Calculated properties

YAsTe (P4/nmm), at 4.5 GPa by DFT (LDA) => density of states within about 0.2 eV of the Fermi level 0.340 states/eV per atom
hexagonal CdAgZn (No. 187) by DFT-PBEsol => density of states within about 0.2 eV of the Fermi level 0.223 states/eV per atom, mean Fermi velocity 11.87 10⁵ m/s, shear modulus (Hill average) 29.31 GPa, Young's modulus (Hill average) 79.59 GPa, elastic constant C11 158.0 GPa, elastic constant C12 87.41 GPa
PdGe (P213) by DFT-r2SCAN (remark: doubtful: the average over energy may be far from the value at the Fermi level itself, and can even change the other way) => density of states within about 0.2 eV of the Fermi level 0.283 states/eV per atom
trigonal CsNaCrCl6 (No. 149) by DFT-r2SCAN (remark: doubtful: the run may have ended in a false, metastable or unconverged electronic or spin state) => density of states within about 0.2 eV of the Fermi level 0.901 states/eV per atom, spin polarisation near the Fermi level 87.69 %
tetragonal Pd2HgCu3 (No. 123) by DFT-r2SCAN => density of states within about 0.2 eV of the Fermi level 0.274 states/eV per atom
monoclinic InAl2NP2 (No. 8) by DFT-PBEsol => density of states within about 0.2 eV of the Fermi level 0.024 states/eV per atom, shear modulus (Hill average) 48.73 GPa, Young's modulus (Hill average) 125.7 GPa, Poisson's ratio (Hill average) 0.289, Vickers hardness (empirical estimate) 7.358 GPa, longitudinal speed of sound in a polycrystal 6.586 km/s
tetragonal SrRuIrGa2 (No. 119) by DFT-r2SCAN => density of states within about 0.2 eV of the Fermi level 0.650 states/eV per atom, Drude plasma energy (mean over directions) 3.691 eV, Drude plasma energy (in the basal plane) 4.191 eV, Drude plasma energy (along c) 2.397 eV, resistivity times mean free path, ρλ (mean over directions) 16.11 10⁻¹⁶ Ω m², resistivity times mean free path, ρλ (in the basal plane) 12.82 10⁻¹⁶ Ω m²
tetragonal BaSb2O6 (No. 123), +2% biaxial strain in (001), no Poisson relaxation by MS1 => density of states within about 0.2 eV of the Fermi level 0.270 states/eV per atom, energy relative to the unstrained cell 11.24 meV/atom, mean in-plane stress, positive in tension 6.286 GPa